We ran HSE06 hybrid DFT on V_O+H+F near the interface of amorphous Al$_{2}$O$_{3}$ on amorphous InGaZnO$_{4}$ (0.7 Å from interface 2 on the amorphous InGaZnO$_{4}$ side) (remark: one site in one model; a lower structure may be missing; an unsure charge correction; not checked against measurements) and found that its reaction energy for passivation with H$_{2}$ and F$_{2}$ molecules as sources and sinks of atoms (negative if exothermic), E$_{F}$ at mid-gap of amorphous InGaZnO$_{4}$ is -5.82 eV and its passivation reaction energy (negative if exothermic) from HF (Fermi level at mid-gap of amorphous InGaZnO4) is -2.91 eV.
We ran r2SCAN meta-GGA on an O vacancy with added H and F near the interface of amorphous Al2O3 on bixbyite In2O3(001) (0.0 Å past interface 1 into the bixbyite In$_{2}$O$_{3}$) (remark: one site in one model; not checked against measurements) and found that its passivation reaction energy (negative if exothermic) exchanging atoms with H2 molecules and F2 molecules (Fermi level at mid-gap of bixbyite In2O3) is -6.29 eV and its passivation reaction energy (negative if exothermic) from HF (Fermi level at mid-gap of bixbyite In2O3) is -3.47 eV.
We ran HISS on V_O+H+F near the interface of amorphous Al$_{2}$O$_{3}$ on amorphous InGaZn$_{4}$O$_{7}$ (0.2 Å from interface 1 on the amorphous Al$_{2}$O$_{3}$ side) (remark: one site in one model; a nearby site is lower; a lower state of another sort isn't counted; a lower structure may be missing; not checked against measurements) and found that its reaction energy for passivation with H$_{2}$ and F$_{2}$ molecules as sources and sinks of atoms (negative if exothermic), E$_{F}$ at mid-gap of amorphous InGaZn$_{4}$O$_{7}$ is -5.19 eV and its passivation reaction energy (negative if exothermic) from HF (Fermi level at mid-gap of amorphous InGaZn4O7) is -2.15 eV.
We ran HSE06 hybrid DFT on the oxygen vacancy (V_O) after addition of H and F, in the interfacial region of amorphous SiO$_{2}$ on amorphous InGaZnO$_{4}$ (model 2) (3.2 Å from interface 1 on the amorphous InGaZnO$_{4}$ side) (remark: one site in one model; a nearby site is lower; a lower state of another sort isn't counted; a lower structure may be missing; not checked against measurements) and found that its reaction energy for passivation with H$_{2}$ and F$_{2}$ molecules as sources and sinks of atoms (negative if exothermic), E$_{F}$ at mid-gap of amorphous InGaZnO$_{4}$ is -5.13 eV and its passivation reaction energy (negative if exothermic) from HF (Fermi level at mid-gap of amorphous InGaZnO4) is -2.23 eV.